Task: estimate the DFT (PBEsol) result for a (1 0 0) slab of orthorhombic Hf4CN (Cmmm) (3.8 Å thin film) (remark: doubtful: it includes the strain energy of another functional's geometry).
Answer: specific surface energy 2.69 J/m²

Q: What does DFT (PBE) give for the (100) surface of In2AlAs2Sb (Imm2) (6.5 Å film)?
A: The specific surface energy is 0.49 J/m².

Q: What does DFT (PBE) give for a (1 0 0) slab of orthorhombic TiHfN (Pmn21) (7.8 Å thin film) (remark: doubtful: it includes the strain energy of another functional's geometry)?
A: The specific surface energy is 2.42 J/m².

In the lab, TiC (Fm-3m) shows a mean surface energy of 1.19 J/m² (polycrystal).
Task: estimate the DFT (PBE) result for the (110) surface of rock-salt TiC (Fm-3m) (4.6 Å film).
Answer: specific surface energy 3.69 J/m²